Calculated properties

non-crystalline Si3N4 with 4.3 surface NH2 and 4.3 surface NH per square nanometer, reaction C2H5S2* + H* → ethanedithiol at a full inhibitor layer of 1,2-ethanedithiol (bound by ethanedithiol + NH2* → C2H5S2* + NH3; 3.4 per nm²), 1.16 nm² cell
functional: transition-state theory on optB88-vdW//r²SCAN+rVV10
remark: r2SCAN+rVV10 missed its lab check on layers' densities and losses; a lower path may exist; its edge-sharing tetrahedra may be unusually reactive; one patch of a glass that a learned potential made; the adsorbed product is no minimum; the products lie above the transition state; the reference surface relaxed to a lower form; the slab has a lower form; with estimated vibrations
common logarithm of the net per-site reaction rate in s⁻¹ at 150 °C, competition from other reactions ignored: -22.3
common logarithm of the net per-site reaction rate in s⁻¹ at 250 °C, competition from other reactions ignored: -14.7
common logarithm of the net per-site reaction rate in s⁻¹ at 350 °C, competition from other reactions ignored: -9.6
common logarithm of the net per-site reaction rate in s⁻¹ at 450 °C, competition from other reactions ignored: -5.9

a-SiO2 slab with 4.1 surface OH per nm², reaction [C4H12NSi]* + Mo(C6H6)2 → [C4H12NSi]Mo(C6H6)* + C6H6 at a full inhibitor layer of bis(dimethylamino)dimethylsilane (bound by SiMe2(NMe2)2 + H* → SiC4H12N* + C2H7N; 2.1 per nm²), less one molecule per cell,, 1.45 nm² cell, gas at 10 Pa
functional: transition-state theory on HSE06-D3(BJ)//r²SCAN+rVV10
remark: not checked against measurements; a structure isn't fully relaxed; from a constrained structure, not a true saddle; one patch of a glass that a learned potential made; the reference layer relaxed to a lower form; the slab has a lower form; with estimated vibrations
common logarithm of the net per-site reaction rate in s⁻¹ at 150 °C, competition from other reactions ignored: -26.2
common logarithm of the net per-site reaction rate in s⁻¹ at 250 °C, competition from other reactions ignored: -21.3
common logarithm of the net per-site reaction rate in s⁻¹ at 350 °C, competition from other reactions ignored: -17.9

clean (110) facet of W, reaction HfCl4 → HfCl3* + Cl* at a full inhibitor layer of p-toluidine (bound by toluidine → C7H8N* + ½ H2; 2.0 per nm²), 1.48 nm² cell, gas at 10 Pa
functional: transition-state theory on rev-vdW-DF2//r²SCAN+rVV10
remark: not checked against measurements; an unconfirmed saddle; the product can fall back, so it assumes a further step that takes 1 s; with estimated vibrations
common logarithm of the net per-site reaction rate in s⁻¹ at 150 °C, competition from other reactions ignored: -7.9
common logarithm of the net per-site reaction rate in s⁻¹ at 250 °C, competition from other reactions ignored: -9.0
common logarithm of the net per-site reaction rate in s⁻¹ at 350 °C, competition from other reactions ignored: -9.8

amorphous HfO2 with 6.7 OH per nm², reaction OH* + HCOOH → O2CH* + H2O, 1.19 nm² cell, gas at 10 Pa
functional: transition-state theory on HSE06-D3(BJ)//r²SCAN+rVV10
remark: r2SCAN+rVV10 missed its lab check on sticking probabilities; an upper limit; no saddle was found; one patch of a glass that a learned potential made
common logarithm of the net per-site reaction rate in s⁻¹ at 150 °C, competition from other reactions ignored: 4.6
common logarithm of the net per-site reaction rate in s⁻¹ at 250 °C, competition from other reactions ignored: 4.5
common logarithm of the net per-site reaction rate in s⁻¹ at 350 °C, competition from other reactions ignored: 4.5
common logarithm of the net per-site reaction rate in s⁻¹ at 450 °C, competition from other reactions ignored: 4.5